Computed values

crystal & system & theory & remark & adsorption energy for molecular (undissociated) adsorption, negative if favourable [eV] \\
\hline
clean Ru(0001) & MoO2Cl2 adsorbed on a full inhibitor layer of ethanol (bound by EtOH → C2H5O* + ½ H2; 5.7 per nm²), less one molecule per cell,, in-plane cell area 1.57 nm² & r2SCAN+rVV10 & not checked against measurements; it binds more strongly between the inhibitors; the adsorbed precursor is ionized, so this holds only at about one per cell & -0.69 \\